Simulation summary

We ran r2SCAN+rVV10 on tetragonal SrTiO3(001), SrO-ended, hydroxylated and restructured, bearing OH bridged between two Sr as well as lattice OH, with 5.0 HF nm⁻² adsorbed (1.21 nm² surface cell) (remark: a rebuilt layer, which a real surface needn't reach; from a provisional projection) and found that its F-Sr ICOHP (avg.), added F attached to 2 Sr is -0.79 eV and its ⟨ICOBI⟩(F–Sr), added F, CN_Sr = 2 is 0.08. We ran r2SCAN on r2SCAN+rVV10 geometries on a B atom (in BH4; bonded to 4 H, and to Hf of the surface) of reacted B2H6 (split into BH2 (on Hf and O) and BH4 (on Hf)) on clean monoclinic HfO2(001) slab (areal coverage of 0.95 per square nanometer) (remark: the surface is metastable, as it has a lower form; other products may be lower) and found that its ground-state Bader charge of B is 1.70 e, its net Bader charge of the core-ionized boron atom, core-hole charge included is -0.19 e and its screening electrons gained by the adsorbate with the core hole (Bader count, which overstates charge transfer) is 0.24. When the band of the scissor of NH2 bonded to Hf (one mode per cell) at the reacting site after the step O-HfBr3* + NH3 → O-HfBr2(NH2)* + HBr (earlier: HfBr4 binds at O-H and loses Br as HBr) on α-cristobalite SiO2(101) with a single-silanol density of 4.9 nm⁻² (cell area 1.6 nm²) is calculated with rev-vdW-DF2 (remark: such values missed their lab check in r2SCAN+rVV10; the product may have lower forms), the harm. freq. is 1491 1/cm. When N on O's site in amorphous Ga-Zn oxide (Ga:Zn = 1:2) (at an O site originally bonded to Ga at 1.77 Å, Zn at 1.90 Å, Zn at 1.96 Å) is calculated with r2SCAN (remark: a learned potential made the glass; not checked against measurements, and a related check on crystals missed; one site in one model), the reaction energy ΔE for V_O (charge 0) + ½N2 → filled site (charge -1) with E_F at the conduction band minimum (negative if favourable) is 0.57 eV and the reaction energy ΔE for V_O (charge +2) + ½N2 → filled site (charge -1) with E_F at the conduction band minimum (negative if favourable) is -0.36 eV. When the substitutional-interstitial Cu-B pair (Cu on the Mo site) in cubic Mo (Im-3m, No. 229) (supercell with 108 lattice sites) is calculated with RPBE on rescaled r2SCAN geometries (remark: not checked against measurements; the interaction reaches far, so further shells and periodic images may matter; only an order of magnitude, with no vibrational entropy), the log10 of the equilibrium association constant K = [XY]/([X][Y]) in dilute solution at 100 °C (pair and free-solute concentrations per host atom) is 11.9 and the log10 of the equilibrium association constant K = [XY]/([X][Y]) in dilute solution at 400 °C (pair and free-solute concentrations per host atom) is 6.7. When the reaction Ru(CH2CHCHCH2)(PhEt)* → Ru(CH2CHCHCH)(PhEt)* + H* on Ru(0001) precovered with 7.5 CO per nm² (1.59 nm² cell, PhEt: ethylbenzene) is calculated with rev-vdW-DF2, the r(C···H) of the scissile bond in the transition structure is 1.57 Å, the absolute value of the transition-state imaginary frequency, frozen slab is 739 1/cm, the net QTAIM charge on the adsorbate in the transition state is 0.01 e and the ZPE correction to E_a,fwd is -0.23 eV. When the Mg–vacancy complex (MgAl–VO) in sapphire (Al2O3) (spin magnetic moments of 0 and 1 μB in charge states +1 and 0, respectively) is calculated with HSE06 + one-dimensional multiphonon theory (remark: depends on where the coupling is taken; such values missed their lab check badly, and real capture can be far faster), the hole trapping cross-section at 300 K, direct multiphonon mechanism, trap charge 0 before capture is 1.6e-23 cm², the hole trapping cross-section at 150 K, direct multiphonon mechanism, trap charge 0 before capture is 6.5e-24 cm², the hole trapping cross-section at 450 K, direct multiphonon mechanism, trap charge 0 before capture is 7.8e-23 cm², the nonradiative hole capture coefficient at 300 K, direct multiphonon emission, for a centre initially in charge state 0 is 1.3e-16 cm³/s and the apparent activation energy E_σ for hole capture at charge 0, from the cross-section near 300 K is 0.07 eV. When an O atom (bonded to 3 Ga at 1.81 to 1.97 Å) in amorphous indium gallium zinc oxide with an atomic ratio of In:Ga:Zn = 1:4:1 (melt-quench model no. 3, without defects) is calculated with HSE06 on r2SCAN geometries (remark: such values missed their lab check; a learned potential made the glass), the ¹⁷O quadrupolar coupling constant C_Q is 3.71 MHz. When an O atom (neighbours Ga at 1.86 Å (which has 4 O), Ga at 1.87 Å (4 O), Zn at 1.96 Å (4 O)) in amorphous Ga-Zn oxide (Ga:Zn = 1:1) (defect-free, quenched sample 1, 1 eV broadening, energy scale calibrated to ZnO's measured peak) is calculated with r2SCAN with half a core hole (remark: not checked against measurements; a learned potential made the glass), the maximum cross section σ_max of the sole O K-edge absorption peak is 1.33 Mb. When the reaction Ir(C2H4)2(acac)* → Ir(C2H4)(acac)* + C2H4* on Ir(211) precovered with 7.7 NH per nm² (1.82 nm² cell, acac: acetylacetonate) is calculated with r2SCAN+rVV10//rev-vdW-DF2 (remark: the same calculation in rev-vdW-DF2 missed its lab check on clean surfaces' barriers; the barrier may be far too high, as the path may not begin at the reactant's lowest pose; it binds differently on the clean surface; the clean surface's value is doubtful), the difference in gas-referenced transition-state energy between the covered and clean surfaces (covered − clean) is 2.60 eV. We ran harmonic transition-state theory on rev-vdW-DF2 on the Si2Cl6* → 2 SiCl3* step on MoSi2(112) (tetragonal, Si-terminated) at an O precoverage of 9.7 atoms per nm² (surface cell area 1.24 nm²) (remark: this method missed its lab check on clean surfaces' barriers; the surface itself rearranges; counts from the reactant's rearranged layer; the top may be too high, as its layer is in a higher form than the reactant's; the search may have missed a lower arrangement of the layer; may include a further rebuilding of the surface; a lower path may have been missed; only an estimate, as no saddle converged; may be too fast, as any rise to the separated fragments isn't counted) and found that its log10 of the reactive sticking probability at 300 °C, assuming no blocking by the layer is -17.4. When Mg on Si's site next to Ti on Si's site in 4H-SiC (P63mc) (on the quasi-cubic site of Si and the quasi-cubic site of Si, net spin 2 μB at charge 0 and 1 μB at charge -1) is calculated with HISS + one-dimensional multiphonon theory with HSE06 coupling (remark: the spin is unsure; from an extrapolated curve; near or past the s-wave limit, so it only shows fast capture; depends on where the coupling is taken; such values missed their lab check badly, and real capture can be far faster), the hole trapping cross-section at 300 K, direct multiphonon mechanism, trap charge -1 before capture is 2e-14 cm². We ran DD-r2SCAN on the Cl–Ta complex (ClO–TaZr) in m-ZrO2 (charge-state-specific ground-state geometry) (remark: not checked against measurements) and found that its relaxation volume in charge state -2 with the Fermi level at the valence band maximum is 10.1 Å³, its defect relaxation volume in charge state -2 at E_F = E_CBM is 9.5 Å³, its strain derivative of the defect formation energy, dE_f/dε, for biaxial tension in the (001) plane, q = -2, E_F at the VBM is -390 meV/% and its rate of change of formation energy with axial tensile strain, stress applied along [100] only, charge -2, electron chemical potential at the valence band maximum is -160 meV/%. When a vacuum-separated Hf0.5Zr0.5O2 (211) slab containing 5 cation planes and constructed from the antipolar orthorhombic structure (space group Pbca) (uncapped, strained -3% along both in-plane axes, Hf and Zr each occupying every other cation plane, face indexed on a 10.0 × 5.2 × 5.1 Å lattice) is calculated with one-shot HSE06 on r2SCAN+rVV10 orbitals and geometries (remark: not checked against measurements; the k-mesh can miss a band edge), the ionisation potential referenced to the higher of the two faces' vacuum levels is 8.06 eV, the depth of the valence band maximum below the lower of the two surface vacuum levels is 7.40 eV, the depth of the conduction band minimum below the higher of the two surface vacuum levels is 2.74 eV, the depth of the conduction band minimum below the lower of the two surface vacuum levels is 2.07 eV and the theoretical band gap (counting any surface states) is 5.32 eV. When Be on Ga's site next to Ti on Ga's site in beta-Ga2O3 (C2/m) (in its lowest form at each charge) is calculated with r2SCAN (remark: its two charges lie on unlike sites or axes; one charge would lose its carrier to a band; not checked against measurements), the transition level ε(0/+1) measured from the VBM is -0.13 eV, the pressure coefficient of the (+1/0) transition level relative to the valence band maximum is -3 meV/GPa and the pressure coefficient of E_C − ε(+1/0) is 48 meV/GPa. When the Ruddlesden-Popper phase Sr4Hf3O10 ((001)-oriented film under 0% biaxial strain, space group P21/c) is calculated with PBEsol (remark: not checked against measurements; the Ruddlesden-Popper cell can't hold tilts that may lower it), the energy of the strained cell relative to the stress-free cell is 0.0 meV per formula unit and the average biaxial stress (+ tensile, − compressive) is 0.0 GPa. We ran r2SCAN on the Hf–Si complex (HfY–SiY) in cubic Y2O3 (Ia-3, No. 206) (charge -2, on the Y site with 6 O at 2.25 to 2.33 Å and the Y site with 6 O at 2.28 Å, atom: O with 1 Hf at 1.95 Å and 2 Y at 2.19 to 2.34 Å, 2.0 Å from the defect) and found that its ground-state Bader charge of O is -1.36 e and its O Bader charge variation ΔQ with respect to the perfect lattice is 0.11 e. We ran r2SCAN on Cl at an interstitial site (Cl_i) in tetragonal TiAl (P4/mmm, No. 123) (in 1 bar HCl + 1 bar H2, provided no compound precipitates) (remark: not checked against measurements; run without spin, though r2SCAN would give the crystal moments) and found that its common logarithm of the equilibrium Cl-to-host atom ratio in solid solution at 100 °C is -46.8, its common logarithm of the equilibrium Cl-to-host atom ratio in solid solution at 400 °C is -28.4 and its common logarithm of the equilibrium Cl-to-host atom ratio in solid solution at 800 °C is -19.7. When an O atom (of a hydroxyl; neighbours Ga at 1.87 Å (which has 4 O), Ga at 2.19 Å (5 O); H at 0.972 Å; 0.97 Å from the defect) at interstitial H (charge +1; as a hydroxyl; nearest metals Ga at 2.3 Å, Ga at 2.8 Å, Ga at 2.9 Å, Zn at 2.9 Å and Ga at 3.1 Å) in amorphous Ga-Zn oxide (Ga:Zn = 5:1) (1 eV broadening, energy scale calibrated to ZnO's measured peak) is calculated with LAK with a full core hole on r2SCAN geometries (remark: such values missed their lab check; a learned potential made the glass), the leading-edge position of the O K-edge XAS at σ_abs = 0.25 Mb is 533.59 eV, the centroid energy of the O K-edge absorption spectrum between 528 and 548 eV is 539.09 eV, the photon energy of the 1st of 2 absorption maxima at the oxygen K edge is 536.3 eV and the O K-edge XAS peak position (peak 2 of 2) is 539.3 eV. When one impact of a neutral 50 eV Ar atom on free monolayer of h-BN (incident at 75° from the normal, on a line that passes 1.75 Å from N at the top and 1.78 Å from B at the top, slab at 0 K, depths below the host's highest atom, negative above it) is calculated with r2SCAN molecular dynamics (remark: one trajectory, not a mean), the E_k(slab) after 108.9 fs is 2.47 eV and the E_k(slab) after 149.2 fs is 2.35 eV. When antipolar o-Hf0.5Zr0.5O2 (Pbca) with 6.25% Lu cation substitution compensated by 1.56% vacancies on the O sublattice (Hf15Zr15Lu2O63 SQS supercell, one configuration, matched to the polar phase's (001) plane at -2% biaxial strain, own lowest-energy orientation) is calculated with HSE06 on r2SCAN+rVV10 geometries (remark: not checked against measurements), the energy above the polar Pca2_1 film is -42.7 meV per formula unit. When an O atom (bonded to 2 In and 1 Ga; 3.57 Å from the defect) at interstitial H (charge -1; as a hydroxyl; nearest metals Zn at 2.5 Å, In at 2.6 Å, In at 2.7 Å, In at 2.7 Å and In at 2.7 Å) in a-InGaZnO4 (cooling rate 3 K/ps) is calculated with HSE06 on r2SCAN geometries (remark: such values missed their lab check; a learned potential made the glass; metals trap two of the electrons, and in HSE06 such forms are almost never as stable as charge +1; includes a lasting rearrangement of the glass), the ¹⁷O quadrupolar coupling constant C_Q is 6.29 MHz. When Nb6 cluster adsorbed on monolayer MoTe2 (unreacted adsorbed state) is calculated with r2SCAN+rVV10 (remark: this method missed its lab check; the flat form isn't level), the heaped or upright minus flat-lying energy difference is -2.14 eV. When an In atom (bonded to 6 O; 3.71 Å from the defect) at an O vacancy holding one H (charge -1; as H on metal; the missing O was bonded to 2 In and 1 Ga; nearest metals In at 1.6 Å, In at 2.1 Å, Ga at 2.4 Å, Zn at 3.6 Å and In at 3.9 Å) in amorphous indium gallium zinc oxide with an atomic ratio of In:Ga:Zn = 10:1:1 is calculated with r2SCAN (remark: such values missed their lab check, which had only other elements; a learned potential made the glass; it may ionize in a larger cell; metals trap two of the electrons, and in HSE06 such forms are almost never as stable as charge +1), the quadrupole coupling constant C_Q of ¹¹⁵In is -148 MHz and the asymmetry parameter η of the electric field gradient tensor is 0.56. When a surface Ti atom (bonded to 5 O, and to F of the adsorbate; 1.7 Å below the adsorbate-free surface's top heavy atom; Ti-O 1.89 to 2.03 Å, Ti-adsorbate F 2.07 Å) beside intact adsorbed MoF6 on hydroxylated anatase TiO2(001), with 4.7 terminal OH per nm² (coverage 0.78 per nm²) is calculated with HSE06 ΔSCF on r2SCAN+rVV10 geometries (remark: its lab check passed, but had no case like this; the real surface's full reconstruction is left out; its calibration, in a metal, may not carry over; at best metastable, as a reacted form is lower; less sure for a transition metal in a compound), the BE(Ti 2p3/2) relative to E_vac of the surface prior to adsorption (single-line experimental calibration) is 464.17 eV. When the reaction W-O + H2O → W-OH + H-O of one molecule with one W-O bond in WO3 with an amorphous structure (minimum from a search over such bonds) is calculated with PBE0-D3(BJ) on r2SCAN+rVV10 geometries (remark: the same calculation in r2SCAN+rVV10 missed its lab check on reaction energies; a learned potential made the glass; its cells are open ones, with large voids; the search is unsure in glasses with a metal), the energy of reaction from the separated gas molecule and glass, negative when energetically favored is -1.30 eV. We ran harmonic transition-state theory on RPBE//rev-vdW-DF2 on the reaction SiH2Cl2* → SiHCl2* + H* on Ru/Si-terminated CsCl-type RuSi(110) with 16.5 Ru per nm² preadsorbed (surface cell area 0.97 nm²) (remark: the surface itself rearranges; the program warned about an electronic state; an adsorbed state may be short-lived; no saddle was found on the path; further bonds break past the saddle) and found that its log10 of the backward rate constant in site⁻¹ s⁻¹ at 300 °C and unit coverages is -4.1. When gaseous MoCl3(NEt2) (name: trichloro(diethylamido)molybdenum) is calculated with binary-encounter-Bethe (BEB) theory on G0W0 levels//ωB97X-D3(BJ) (remark: not checked against measurements), the maximum total electron-impact ionization cross section is 29.6 Å² and the electron energy E_max at peak ionization cross section is 71 eV. When the band of the bend of OH bonded to Si (mixed with the Si-O stretch of OH bonded to Si; one mode per cell) at the reacting site after the step H2O(g) → OH* + H* (at the two atoms of one dimer (bare Si and bare Si)) on clean Si(001)-2×1 (2.4 nm² cell) is calculated with r2SCAN+rVV10 (remark: the product may have lower forms), the harm. freq. is 797 1/cm and the harmonic frequency with H replaced by D is 625 1/cm. We ran r2SCAN+rVV10 on (Si, C)-codoped Al0.75Sc0.25N in the layered hexagonal structure (buckling fixed at zero, 4.17% cation and 4.17% anion substitution, respectively) (fully relaxed Al34Sc12Si2C2N46 supercell, one special quasi-random structure) and found that its effective coordination of N atoms is 4.5, its average bond length of N is 1.990 Å, its effective coordination of C atoms is 4.9 and its average bond length of C is 1.970 Å. We ran r2SCAN on Al on Ga's site with added H near the interface of amorphous SiO2 on β-Ga2O3(-201) (distance into β-Ga2O3 from interface 1: 2.5 Å) (remark: one site in one model; one charge is only metastable; involves a charge at which the stack's own anions bond to each other; its depth differs with its charge; the same calculation in HSE06 missed its lab check) and found that its ε(+3/+1) above the β-Ga2O3 valence band maximum is -0.08 eV. We ran r2SCAN on the Mg–Si complex (MgSi–SiN) in β-Si3N4 (N site, CN = 3 (Si), d_avg = 1.73 Å, M = 0 μB (q = +1), 1 μB (q = 0)) (remark: such barriers missed their lab check, and real ones can be far lower) and found that its classical barrier for electron capture at charge state +1 (configuration-coordinate diagram) is 0.98 eV, its Marcus-theory energy barrier to electron capture, initial charge +1 is 0.75 eV, its classical h⁺ capture barrier (CCD curve crossing, q_initial = 0) is 0.89 eV and its Marcus barrier for hole capture in charge state 0 is 0.60 eV.